DFT results

| formula | space group | case | method | remark | result |
|---|---|---|---|---|---|
| Ge6Si5C | P3m1 | - | DFT (PBEsol) | - | density of states within about 0.4 eV of the Fermi level 0.105 states/eV per atom |
| Ta2SSe3 | R3m | ε_biax = +1.5% in the (0001) plane | DFT-LDA | doubtful | density of states within about 0.4 eV of the Fermi level 0.623 states/eV per atom |
| NbSSe | P3m1 | - | r2SCAN meta-GGA | doubtful | density of states within about 0.4 eV of the Fermi level 0.666 states/eV per atom |
| TaW2Mo2C5 | P3m1 | P3m1 chemical order, 7% hetero-pairs | DFT-LDA | - | density of states within about 0.4 eV of the Fermi level 0.296 states/eV per atom |
| NaFeO2 | R-3m | no spin | DFT (PBEsol) | doubtful | density of states within about 0.4 eV of the Fermi level 0.964 states/eV per atom |
| TaSeS | P-6m2 | - | DFT (PBE) | doubtful | density of states within about 0.4 eV of the Fermi level 0.627 states/eV per atom |
| NbMnFe4 | P-6m2 | - | DFT (PBE) | - | density of states within about 0.4 eV of the Fermi level 1.054 states/eV per atom; spin polarisation near the Fermi level 2.29 %; largest spin moment on one atom 3.297 μB |
| TiV2NbO8 | Pmmm | [100] axis strained uniaxially by +1.6% | DFT (PBE) | - | density of states within about 0.4 eV of the Fermi level 0.504 states/eV per atom; spin polarisation near the Fermi level 81.31 %; largest spin moment on one atom 1.354 μB; energy relative to the unstrained cell 2.588 meV/atom; uniaxial stress, positive in tension 4.617 GPa |
| In3AlN3As | P3m1 | - | DFT (PBEsol) | - | density of states within about 0.4 eV of the Fermi level 0.075 states/eV per atom |
| W2Mo2GeSi7 | Pm | - | DFT (PBEsol) | - | density of states within about 0.4 eV of the Fermi level 0.136 states/eV per atom |
| face-centered cubic Ni | - | spin-unpolarized | DFT-LDA | doubtful: the average over energy may be far from the value at the Fermi level itself, and can even change the other way | density of states within about 0.4 eV of the Fermi level 2.116 states/eV per atom |
| Na8InHg3Pb4 | P-6m2 | +3% biaxial strain in the (0001) plane, other dimensions held | DFT-LDA | - | density of states within about 0.4 eV of the Fermi level 0.267 states/eV per atom; energy relative to the unstrained cell 11.90 meV/atom; mean in-plane stress, positive in tension 2.274 GPa |
| β-BiPd | - | - | revPBE | - | density of states within about 0.4 eV of the Fermi level 0.459 states/eV per atom |
| BaHfNi4Al6 | P6/mmm | -3% uniaxial strain along [1-100] | revPBE | - | density of states within about 0.4 eV of the Fermi level 0.558 states/eV per atom |
| Co5Pt2SiGe3 | P-6m2 | at 6 GPa | DFT (PBE) | - | density of states within about 0.4 eV of the Fermi level 0.865 states/eV per atom; spin polarisation near the Fermi level -39.22 %; largest spin moment on one atom 1.235 μB |
| HfTa | I41/amd | - | DFT (PBE) | - | density of states within about 0.4 eV of the Fermi level 1.573 states/eV per atom; energy relative to the Cmmm order 0.382 meV/atom |